Calculated properties

compound & system & theory & remark & result \\
\hline
bare Pnma-NiSi(010) (shortest cell edge along b) & N atom (bonded to N) of intact adsorbed N2, θ = 0.89 nm⁻² & PBEsol ΔSCF on r2SCAN+rVV10 geometries & not checked against measurements; the thin slab distorts; the surface is metastable, as it has a lower form & N 1s binding energy plus the adsorbate-free surface's work function, minus the same level's binding energy for N bonded to N in gas-phase N$_{2}$ -5.63 eV \\
amorphous In-Zn oxide (In:Zn = 1:1) & O atom (neighbours Zn at 2.10 Å (which has 4 O), In at 2.11 Å (5 O), In at 2.16 Å (6 O), In at 2.25 Å (5 O); 2.43 Å from the defect) at interstitial H (charge 0; as H on metal; nearest metals Zn at 1.8 Å, Zn at 1.8 Å, In at 2.9 Å, In at 3.0 Å and Zn at 3.2 Å) & DFT-r2SCAN & a learned potential made the glass; the structure isn't a minimum in HSE06; this form is never the stable one in HSE06 & s-projected atomic spin population (PAW sphere) 0.003 electrons; p component of the local spin magnetization in the PAW sphere 0.076 electrons \\
a Si dangling bond (backed by two Ge and one O) with added SH near the interface of HfO2/SiO2 on Si0.75Ge0.25(001) strained to Si & 0.4 Å into the Si0.75Ge0.25 from interface 4, the lower (001) face of Si0.75Ge0.25 against SiO2 & HISS & one site in one model; shallow levels aren't counted; a lower structure may be missing & charge state stable throughout the band gap of Si$_{0.75}$Ge$_{0.25}$ 0.00 e \\
gas-phase reaction Hf(CH3O)3Cp + SiH(NH2)3 → HfH(CH3O)3 + Si(NH2)3(cyclo[CHCHCHCHCH]) & second reactant: a molecular model of a hydride on nitride; surface modeled: silicon nitride & PW6B95-D3(BJ)//ωB97X-D3(BJ) & not checked against measurements & enthalpy change of the reaction at 298 K 150.9 kJ/mol \\
a 5-atom Mo cluster on bare β-Mo2N(001) & lowest flat-lying form & DFT-PBEsol & - & minimum Mo-Mo interatomic distance in the cluster 2.34 angstrom; d$_{min}$ to surface N 2.02 angstrom; cluster net charge from Bader analysis 0.32 e; total Hirshfeld spin moment of the cluster 0.0 Bohr magnetons; binding energy of the cluster to the surface, relative to the free cluster in the same frozen geometry (positive if bound) 16.22 eV \\
body-centered cubic Mo & Sn$_{Mo}$-V$_{Mo}$ pair, most stable configuration on the diffusion path & RPBE & the same calculation in PBEsol missed its lab check & relaxation volume ΔV$_{rel}$ -1.6 Å^3 \\
cubic In$_{2}$O$_{3}$ & Zn$_{In}$-V$_{In}$ pair, charge -1, spin 1/2, on the In site with 6 O at a mean 2.18 Å and the In site with 6 O at a mean 2.19 Å, about C1 symmetry, nucleus: O with 1 Zn at 2.13 Å and 3 In at 2.17 to 2.20 Å, 2.88 Å from the atom with the most spin & DFT-HSE06 & - & ¹⁷O HFC principal value A$_{ii}$ (lowest in magnitude) -1.40 MHz; intermediate-magnitude principal value of the ¹⁷O hyperfine tensor -1.57 MHz; largest-magnitude principal value of the ¹⁷O hyperfine tensor -9.09 MHz; core correction A$_{1c}$ to the ¹⁷O Fermi-contact hyperfine coupling 1.90 MHz \\
the gas-phase dissociative electron attachment e⁻ + TaH4 → TaH3⁻ + H & - & r2SCAN-D4//ωB97X-D3(BJ) & not checked against measurements & 0 K thermochemical threshold energy 1.97 eV \\
Sb substituting for Si at the coincidence interface of Si-terminated CoSi2(111) with Ru(0001) & one solute atom per 0.86 nm², matched at 7:13 surface cells, rotated by 5.2°, Ru strained by 2% and 2% & DFT-PBEsol & the same calculation in r2SCAN missed its lab check; an idealized interface, with no sites tried inside the Ru; the conductor would break within itself first & change in ideal work of separation per segregant atom, Rice-Wang thermodynamic model, segregant on the CoSi$_{2}$ fracture surface (negative if embrittling) -1.85 eV \\
gas-phase dissociative electron attachment e⁻ + AlCpH2 → AlCpH⁻ (rearranged) + H & - & ωB97M-V//ωB97X-D3(BJ) & not checked against measurements & 0 K thermochemical threshold energy 2.19 eV \\
TS3 for Si–N bond cleavage in Si(NH$_{2}$)$_{3}$-N(CH$_{3}$)SiH$_{3}$ (SiCN cluster model) by aqueous OH⁻ & 3 further explicit waters, etchant at 1 mol/L, associative path; at this point: H transfer & ωB97M-V/SMD//B3LYP-D4 & - & Wiberg bond index (WBI) for the Si-N bond to the departing group 0.48; partial charge on the central Si from IAO population analysis 1.70 e; IAO partial charge of the leaving nitrogen atom -0.86 e \\
CH$_{3}$N(CH$_{2}$)CH$_{3}$/Rh(111) adsorption system & - & rev-vdW-DF2 & - & d(C_ads–Rh_surf), shortest 2.08 angstrom; d(N_ads–Rh_surf), shortest 2.16 angstrom; internal C-N bond length of the adsorbate 1.48 angstrom \\
gas-phase dissociative ionization e⁻ + CoEt(CO)3 → CoEt(CO)2⁺ + CO + 2 e⁻ & - & r2SCAN-D4//ωB97X-D3(BJ) & not checked against measurements; the double hybrid and the other functionals disagree & 0 K thermochemical threshold energy 8.67 eV \\
one Sr atom on free-standing monolayer 1H-MoS2 with two neighbouring S vacancies in the upper face & where it lands from above, in a periodic sheet of 79 atoms & HSE06+rVV10 on r2SCAN+rVV10 geometries & - & absolute HOMO level on the vacuum scale, atom side -4.96 eV; lowest unoccupied molecular orbital (LUMO) energy with respect to the vacuum on the atom's side of the sheet -3.92 eV \\
slab model of the tetragonal ZrO$_{2}$ (101) surface (P42/nmc, free-standing, 5 cation layers) & 1 oxygen per 45 Å² of each face exchanged for 2 fluorine apiece, indices for lattice parameters 3.6, 3.6 and 5.2 Å & r2SCAN+rVV10 & not checked against measurements & cation layer 1 effective coordination number (layers numbered from the surface, mean of top and bottom) 5.7; cation layer 2 effective coordination number (layers numbered from the surface, mean of top and bottom) 6.7; cation layer 3 effective coordination number (layers numbered from the surface, mean of top and bottom) 6.7 \\
pre-reaction complex in the gas-phase reaction of HfCl$_{4}$ with Si(OCH$_{3}$)(OSiH$_{3}$)$_{3}$ to give Hf(OSi(OSiH$_{3}$)$_{3}$)Cl$_{3}$ and CH$_{3}$Cl & singlet; second reactant: a molecular model of a methoxy group; surface modeled: silica & PW6B95-D3(BJ)//ωB97X-D3(BJ) & not checked against measurements & H − H(separated reactants) at 298 K -104.7 kJ/mol \\
bare germanium (001) wafer surface, 2×1 reconstructed & reaction SiH2Cl2(g) → SiHCl2* + H* (dissociative adsorption; SiHCl2 goes to the P atom and H to the Ge atom) at the two atoms of one dimer (bare Ge and bare P), cell cross-section 2.56 nm² parallel to the surface & r2SCAN+rVV10 & - & interatomic distance of the newly created Si-P bond in the reaction product 2.23 angstrom; interatomic distance of the newly created H-Ge bond in the reaction product 1.55 angstrom \\
SiBr$_{3}$N(CH$_{3}$)$_{2}$* on Si-terminated Mo$_{5}$Si$_{3}$(110) & - & RPBE//rev-vdW-DF2 & the same calculation in rev-vdW-DF2 missed its lab check & adsorption energy ΔE$_{ads}$ (exothermic negative) 0.36 eV; formation energy with gas-phase CH$_{4}$, NH$_{3}$, SiH$_{4}$, HBr and H$_{2}$ molecules as reference 0.29 eV \\
zincblende GaAs & P$_{i}$, charge state +1, free-carrier scattering neglected & HSE06 (partly with r2SCAN force constants) + T-matrix and Boltzmann transport & the same calculation in r2SCAN missed its lab check on dopants that give free carriers; the defect's scattering is probably a little low; from a small supercell, whose images affect the defect strongly & κ$_{L}$ at 300 K with 1 × 10¹⁷ defects/cm³ 46.0 W m⁻¹ K⁻¹; lattice thermal conductivity at 300 K for a defect concentration of 1 × 10¹⁸ cm⁻³ 44.5 W m⁻¹ K⁻¹; phononic thermal conductivity at 300 K with 1 × 10¹⁹ defects per cubic centimetre 35.9 W m⁻¹ K⁻¹; lattice heat conductivity for 1 × 10²⁰ defects per cubic centimetre at 300 K 18.1 W m⁻¹ K⁻¹; lattice thermal conductivity κ$_{L}$ (300 K, 1e21 defects/cm³) 6.19 W m⁻¹ K⁻¹ \\
the reaction Al(C2H5)2* + TaI5* → Al(C2H5)2I* + TaI4* on Al-terminated Al3Ta(110) & - & optB88-vdW//rev-vdW-DF2 & the same calculation in rev-vdW-DF2 missed its lab check; a lower minimum lies just before the saddle; further bonds break past the saddle; the top lies below the separated reactants or products & activation energy relative to the separately adsorbed reactants -0.23 eV \\
low-density non-crystalline InGaZnO$_{4}$ (mass density 5.24 g/cm³) & O atom (bonded to 1 In, 1 Ga and 1 Zn; 3.25 Å from the defect) at interstitial H (charge -1; as a hydroxyl; nearest metals Ga at 2.6 Å, In at 2.7 Å, In at 2.7 Å, In at 2.9 Å and Zn at 3.0 Å) & LAK on r2SCAN geometries & such values missed their lab check; a learned potential made the glass; metals trap two of the electrons, and in HSE06 such forms are almost never as stable as charge +1; includes a lasting rearrangement of the glass & ¹⁷O C_Q 4.60 MHz \\
Cl_S point defect in a free-standing Cairo-pentagonal PdS$_{2}$ monolayer & - & r2SCAN+rVV10 & a lower bound, as the guest's own compounds aren't counted; not checked against measurements & formation energy of the neutral defect under S-rich conditions, with μ_Cl referenced to Cl$_{2}$ gas 0.35 eV; formation energy of the neutral defect under Pd-rich conditions, with μ_Cl referenced to Cl$_{2}$ gas 0.03 eV \\
reaction RhH(PF3)4* → RhH(PF3)3* + PF3* on Si-terminated MnP-type RhSi(011) (axes b < a < c) precovered with 5.1 I per nm² & 1.58 nm² of surface per periodic cell & RPBE//rev-vdW-DF2 & the layer rearranges into a higher form than its reference, and a lower one may exist; the search may have missed a lower arrangement of the layer; the clean surface was searched harder than the layer; it binds differently on the clean surface & ΔE$_{a}$,app (covered − clean), with gas-phase reference states 1.29 eV \\
gaseous BCl3(PMe3) & name: trichloro(trimethylphosphine)boron & PBE0-D3(BJ)//ωB97X-D3(BJ) & not checked against measurements & ionization energy without geometry relaxation 9.41 eV; adiabatic ionization potential (cation consists of loosely bound fragments) 8.72 eV \\
amorphous Al$_{2}$O$_{3}$ surface with OH at an areal density of 7.2 nm⁻² & surface Al atom (bonded to 4 O, and to N of the adsorbate; 1.7 Å below the adsorbate-free surface's top heavy atom) beside intact adsorbed Al(NMe2)3, θ = 0.90 nm⁻² & HSE06 ΔSCF on r2SCAN+rVV10 geometries & its lab check passed, but had no case like this; one small patch, and a learned potential made the glass; the surface is metastable, as it has a lower form; its calibration, in a metal, may not carry over; at best metastable, as a reacted form is lower; a bond of the surface opens & Al 2p3/2 BE (vs. E$_{vac}$ of the adsorbate-free surface, one-point calibration to experiment) 79.41 eV \\
H-transfer step from adsorbed CH$_{2}$NH to the Ru(0001) surface, CH$_{2}$NH* → CHNH* + H* & - & harmonic transition-state theory on optB88-vdW//rev-vdW-DF2 & the same calculation in rev-vdW-DF2 missed its lab check on barriers & log10 of the forward rate constant in s⁻¹ at 200 °C 11.8; log10 of the forward rate constant in s⁻¹ at 300 °C 12.0; log10 of the forward rate constant in s⁻¹ at 400 °C 12.2; log10 of the reverse rate constant in s⁻¹ at 300 °C, per site at unit coverages 7.7; log10 of the reaction probability per gas-surface collision at 300 °C 0.0 \\
amorphous indium zinc oxide with an atomic In:Zn ratio of 1:2 & O atom (bonded to 2 In and 1 Zn at 1.95 to 2.13 Å), quenched, defect-free, sample ID 1 & DFT-r2SCAN & such values missed their lab check; a learned potential made the glass & ¹⁷O C_Q 3.92 MHz; EFG asymmetry parameter η 0.48 \\
Hf$_{0.5}$Zr$_{0.5}$O$_{2}$ (polar orthorhombic, Pca2_1) co-doped with Y on 3.12% and Ga on 3.12% of cation sites, with charge-compensating vacancies on 1.56% of the O sublattice & stress-free, Hf$_{15}$Zr$_{15}$YGaO$_{63}$ SQS supercell, one configuration & DFT-PBEsol & not checked against measurements & average ion-clamped dielectric constant ε$_{∞}$ 5.26 \\
isolated slab with 6 metal-atom layers built from bulk ferroelectric Pca21 ZrO$_{2}$ in the (001) orientation & c as the polar axis, (1×2) cell, adsorbates: 2 OH⁻ (positive face) and 2 H⁺ (negative face), defects per 53 Å² cell: 1 Sr_Zr and 1 V_O, dopant site: outermost cation layer at the negative polar face & one-shot HSE06 on r2SCAN+rVV10 orbitals and geometries & not checked against measurements; sensitive to the arrangement of H; the k-mesh can miss a band edge & IE (positive polar face) 7.44 eV; ionization potential (IP) of the negative polar face 7.28 eV; electron affinity χ of the positively poled surface 2.22 eV; EA of the negatively polarized surface 2.07 eV; calculated E$_{gap}$ (counting any surface states) 5.22 eV \\
NH$_{3}$ adsorbed on TiN(111) terminated by a complete O layer on the sites of the next N layer & adsorbed as the whole molecule, 1.08 per square nanometre & RPBE & not checked against measurements; the slab relaxes otherwise than in r2SCAN+rVV10; an idealized termination & adsorbate binding energy E$_{b}$ (more negative = stronger binding) -0.47 eV \\
bare (10$\bar{1}$0) face of AlN & surface N atom (bonded to 3 Al; level with the surface's top heavy atom; one of 6 alike) & HSE06 ΔSCF on r2SCAN+rVV10 geometries & its lab check passed, but had no case like this & nitrogen 1s ionisation energy referred to the vacuum level and calibrated against one measured line 400.19 eV; binding energy offset of the nitrogen 1s photoemission peak from the substrate's own peak -0.94 eV \\
wurtzite Al$_{0.75}$Sc$_{0.25}$N with Be on 2.08% of the cation sites and O on 2.08% of the anion sites & zero stress, one Al$_{35}$Sc$_{12}$BeN$_{47}$O special quasirandom structure (SQS), single-domain & DFT-PBEsol & the same calculation in r2SCAN+rVV10 missed its lab check & d33 piezoelectric coefficient 18.9 pm/V; d31 piezoelectric coefficient -6.9 pm/V; d15 piezoelectric coefficient -2.7 pm/V; effective piezoelectric coefficient d33,f of a clamped film along c 10.92 pm/V \\